Simulation summary

| Formula | Space group | Case | Method | Remark | Result |
|---|---|---|---|---|---|
| product complex (PC) for the ligand exchange WO(CH3)Cl3(g) + Al(CH3)3(g) → WO(CH3)2Cl2(g) + Al(CH3)2Cl(g) | - | S = 0 | ωB97X-D3(BJ) | - | Al-Cl internuclear distance for the bond formed in going from reactants to products 2.27 angstrom; MBO(Al–Cl) for the bond formed during the reaction 0.68 |
| hydroxyl-terminated hexagonal La2O3(0001) with a surface OH density of 10.0 nm⁻² | - | band of the bend of OH bonded to three La (mixed with the antisymmetric La-O stretch of OH bonded to three La; the 5th highest in wavenumber of 6 such; 6 modes per cell), 1.2 nm² surface cell | r2SCAN+rVV10 | such values missed their lab check in r2SCAN+rVV10; one of several forms of this termination | lowest harmonic frequency in the band 463 1/cm; highest harmonic frequency in the band 557 1/cm; harmonic vibrational frequency for an electric field normal to the surface 522 1/cm; infrared absorption wavenumber (harmonic approx., in-plane field) 515 1/cm |
| SiH3SiH2SiH2* on Si-terminated PtSi(011) (b < a < c) at a preadsorbed Cl coverage of 6.3 nm⁻² | - | supercell area of 1.58 nm² | RPBE//rev-vdW-DF2 | the same calculation in rev-vdW-DF2 missed its lab check on clean surfaces | ΔE_form (ref. SiH4(g) and H2(g)) 1.46 eV; adsorption energy relative to that on the clean surface (positive = destabilized) 1.72 eV |
| amorphous In-Zn oxide (In:Zn = 1:2) | - | In atom (bonded to 6 O; 3.73 Å from the defect) at an O vacancy with one H 2.5 Å away (charge -1; as H on metal; the missing O was bonded to 1 In and 3 Zn; the metals nearest to the vacant site are In at 1.6 Å, Zn at 1.8 Å, Zn at 1.8 Å, Zn at 2.1 Å and In at 3.4 Å) | r²SCAN | not checked against measurements; a learned potential made the glass; it may ionize in a larger cell; metals trap two of the electrons, and in HSE06 such forms are almost never as stable as charge +1; without the cell's charged background, about 0.2 eV higher per unit of positive charge; with the core hole its sign may differ | initial-state contribution to the In 1s binding energy shift from the average over In atoms in the defect-free film -0.27 eV; In 1s BE shift (initial state only, same atom, defective minus pristine) -0.06 eV |
| a-InGaZnO (In:Ga:Zn = 2:1:3) | - | In atom (bonded to 5 O; 3.59 Å from the defect) at interstitial H (charge -1; as a hydroxyl; nearest metals Zn at 2.4 Å, Zn at 2.5 Å, Ga at 2.5 Å, In at 2.8 Å and Ga at 3.0 Å) | HSE06 on r2SCAN geometries | such values missed their lab check, which had only other elements; a learned potential made the glass; metals trap two of the electrons, and in HSE06 such forms are almost never as stable as charge +1; includes a lasting rearrangement of the glass | quadrupole coupling constant C_Q of ¹¹⁵In 273 MHz |
| clean Rh(111) surface | - | band of the skeletal bend at Mo bonded to five F and three Rh (mixed with the Mo-F stretch of F bonded to Mo and Rh; the higher in wavenumber of 2 such; one mode per cell) at the reacting site after the step MoF6 → MoF5* + F*, 1.0 nm² surface cell | r2SCAN+rVV10 | not checked against measurements; the product may have lower forms | IR intensity per cell with the field normal to the surface 0.3 km/mol |
| polar orthorhombic (Pca21) ZrO2 with Ga on 3.12% of the cation sites and V on 3.12% of the cation sites | - | stress-free, one quasi-random Zr30GaVO64 cell, uniform polarization reversal with oxygen crossing the cation planes, through Pbcm | HSE06 on r2SCAN+rVV10 geometries | - | calculated bandgap (at the transition state) 3.19 eV |
| clean Cu2O(111) slab | - | Cl atom (bonded to Cu of the surface) of reacted SiH2Cl2 (split into ClH2Si (on Cu and O) and Cl (on Cu)), coverage 0.81 × 10¹⁴ cm⁻² | HSE06 ΔSCF on r2SCAN+rVV10 geometries | not checked against measurements; another termination may be more stable; the surface is metastable, as it has a lower form; includes a rearrangement of the slab; other products may be lower | chemical shift ΔEb of the chlorine 2p3/2 binding energy relative to chlorine bonded to silicon in SiH2Cl2 vapour -3.10 eV |
| β-Si3N4(0001) with surface densities of 6.0 nm⁻² for NH2 and 6.0 nm⁻² for NH | - | band of the wag of NH2 bonded to Hf and Si (mixed with the twist of NH2 bonded to Hf and Si; the higher in wavenumber of 2 such; one mode per cell) at the reacting site before the step N-H* + N-Hf(NH2)3* → (N)2Hf(NH2)2* + NH3 (earlier: HfCl4 binds at N-H and loses Cl as HCl, then NH3 replaces the grafted group's Cl with NH2, releasing HCl (three times)), 1.5 nm² surface cell | r2SCAN+rVV10 | - | relative weight of the specified vibration in the band 50 % |
| clean Si(100)-p(2×2) with buckled dimers | - | C atom (bonded to 3 H and Si; one of 3 alike) of intact adsorbed SiMe3(NMe2), coverage 0.85 × 10¹⁴ cm⁻² | PBEsol ΔSCF on r2SCAN+rVV10 geometries | not checked against measurements | C 1s CLS (reference: C bonded to 3 H and 1 Si in gaseous TMSDMA) -0.09 eV |
| h-BN | P63/mmc, hexagonal | defect pair of a vacant N site and C on the B site, at the measured lattice, charge +1, spin 1/2, about C2v symmetry, nucleus: B with 3 N at 1.44 to 1.45 Å, 5.16 Å from the atom with the most spin, mean of 2 alike | HSE | in a test radical the isotropic part was over 25% off the all-electron value | isotropic component of the boron-11 hyperfine interaction 7.54 MHz; ¹¹B anisotropic hyperfine constant b (A∥ = a + 2b) 0.99 MHz |
| HfZrO4 | Pc, monoclinic | defect pair of an interstitial H atom and Ta on the Hf site, polar orthorhombic phase, Hf and Zr in alternate (001) planes, charge -1, spin 1/2, about C1 symmetry, nucleus: Zr with 7 O at 2.03 to 2.27 Å, 3.42 Å from the atom with the most spin | r2SCAN on HSE06 geometries | - | integrated spin magnetization in the atom's Voronoi volume 0.014 electrons |
| alpha-cristobalite SiO2 (101) surface carrying 4.9 × 10¹⁴ single silanols/cm² | - | gain peak (mostly the symmetric C-H stretch of CH3 bonded to C) in the infrared difference spectrum (after less before, reacting groups only, field normal to the surface, 20 cm-1 line width) of the step O-SiMe3* + AlMe2(OiPr) → O-AlMe(OiPr)* + SiMe4 (earlier: SiMe3(NMe2) binds at O-H and loses NMe2 as HNMe2), 1.6 nm² surface cell | r2SCAN+rVV10 | such values missed their lab check in r2SCAN+rVV10; the product may have lower forms | wave number (harmonic) 3012 1/cm |
| bare SnO2(110) in the rutile structure | - | ordered monolayer of the phosphonic acid C12H11O3P (R-PO(OH)2 → RPO3H* + H*, R = biphenyl-4-yl, H* on a surface anion), 2-molecule cell, 3.11 molecules/nm² | optB88-vdW on rev-vdW-DF2 geometries | not checked against measurements; sensitive to the slab's thickness; a proton has passed between the heads, so the equation gives their average form | reaction energy per molecule relative to the uncoated surface and gas-phase molecules (negative = favorable) -4.19 eV |
| Y adatom on a free-standing 1T-PtS2 monolayer with a nearest-neighbour S divacancy across the layer, one vacancy in the top and one in the bottom face | - | - | RPBE on r2SCAN+rVV10 geometries | not checked against measurements; the empty opening is metastable; leaving the opening costs more; a lower state that displaces an atom of the sheet isn't counted | through-sheet diffusion barrier from the deepest site 1.54 eV |
| dissociation of adsorbed HCOOH to adsorbed HCO and OH on the Ru(0001) surface with C2H5 preadsorbed at a coverage of 4.9 nm⁻² | - | supercell area of 1.02 nm² | r2SCAN+rVV10//rev-vdW-DF2 | the same calculation in rev-vdW-DF2 missed its lab check on clean surfaces' barriers; the layer has a lower arrangement that the search missed; the search may have missed a lower arrangement of the layer; any barrier to entering the layer is left out | transition-state energy relative to the gas-phase reactant -0.63 eV |
| ferroelectric LiTaO3 | - | Fe on the Li site | DD-RSH-CAM | this method missed its lab check on levels | zero-phonon line (ZPL) for hole capture at q = +1 4.25 eV; reorganisation energy λ for hole capture by a centre of charge +1 1.18 eV; average phonon energy for hole capture in charge state +1 72 meV; lower limit of the Huang-Rhys parameter for hole capture at q = +1 16.6; classical barrier ΔEb for non-radiative hole capture in the +1 charge state 1.99 eV; PL band maximum ħω_max for radiative capture of a VBM hole in charge state +1 3.07 eV |
| clean W(110) surface | - | Cl atom (in AlCl2; bonded to Al) of the adsorbed product of the step AlCl3 → AlCl2* + Cl*, coverage 0.88 × 10¹⁴ cm⁻² | r2SCAN ΔSCF on r2SCAN+rVV10 geometries | not checked against measurements; the product may have lower forms | BE(Cl 2p3/2) + Φ(adsorbate-free surface) − BE(Cl 2p3/2, Cl bonded to Al in AlCl3 gas) -3.12 eV; Cl 2p3/2 BE shift, initial-state part (adsorbate-free surface WF added, reference: Cl bonded to Al in gas-phase AlCl3) -0.84 eV; Cl 2p3/2 BE shift due to final-state effects, referenced to Cl bound to Al in AlCl3 vapor (WF of the adsorbate-free surface added to the BE) -2.28 eV |
| near-interface Ge dangling bond with three O back-bonds at GeO2/Ge(110) | - | 2.0 Å into a-GeO2 from interface 2 (EF = E_VBM of Ge, μ set by H2 molecules) | r²SCAN | one site in one model; not checked against measurements | formation energy in charge state +1, referenced to the H-passivated site 1.38 eV; formation energy in charge state 0, referenced to the H-passivated site 1.07 eV; formation energy in charge state -1, referenced to the H-passivated site 1.39 eV |
| gas-phase H2O activation by CoCl2 through oxidative addition to yield CoH(OH)Cl2 | - | - | transition-state theory with Eckart tunneling on PW6B95-D3(BJ)//ωB97X-D3(BJ) | the same calculation in ωB97M-V missed its lab check on rates; needs a change of spin, so may be far slower; may be far slower at low pressure; a path in another spin may be far faster | log10 k∞ (cm³ molec⁻¹ s⁻¹, doublet PES, T = 100 °C) -49.8; log10 k∞ (cm³ molec⁻¹ s⁻¹, doublet PES, T = 200 °C) -41.8; log10 k∞ (cm³ molec⁻¹ s⁻¹, doublet PES, T = 300 °C) -36.6; log10 k∞ (cm³ molec⁻¹ s⁻¹, doublet PES, T = 400 °C) -32.9 |
| a-Ga2O3 | - | Ga atom (bonded to 4 O; 3.40 Å from the defect) at an O vacancy holding one H (charge -1; as H on metal; the missing O was bonded to 3 Ga; nearest metals Ga at 2.0 Å, Ga at 2.0 Å, Ga at 2.6 Å, Ga at 2.7 Å and Ga at 3.0 Å) | r²SCAN | such values missed their lab check; a learned potential made the glass; metals trap two of the electrons | quadrupole interaction constant C_Q of the ⁷¹Ga nucleus 11.7 MHz; quadrupolar asymmetry parameter ηQ 0.80 |
| the reaction SiCl3CH3* → SiCl2CH3* + Cl* on Mo/Si-terminated tetragonal MoSi2(110) | - | - | rev-vdW-DF2 | this method missed its lab check; the saddle has no imaginary mode on a rigid slab | activation energy from the adsorbed reactant 0.42 eV; transition-state energy relative to the gas-phase reactant -1.29 eV |
| elementary step SiH3Cl* → SiH2Cl* + H* on δ-phase Ni2Si(100) in the b < a < c axis setting (Ni termination) with Si pre-adsorbed at 13.4 per nm² | - | supercell area of 1.05 nm² | optB88-vdW//rev-vdW-DF2 | the same calculation in rev-vdW-DF2 missed its lab check on clean surfaces' barriers; the surface itself rearranges | activation energy from the adsorbed reactant 0.67 eV; reverse reaction barrier with respect to separately adsorbed products 1.87 eV; transition-state energy relative to the gas-phase reactant 0.21 eV |
| O at an interstitial site in amorphous In-Ga-Zn oxide (In:Ga:Zn = 2:1:1 at. ratio) | - | averaged across sites | HISS + transition-state theory with r2SCAN prefactors | a learned potential made the glass; not checked against measurements; it may sooner change its charge at most sites; a lower hop is often missed; leaves out hops that are too fast for the theory, which lowers the mean | log₁₀(k/s⁻¹) for the lowest-barrier hop of the excess oxide ion, q = -2, 400 °C 5.5 |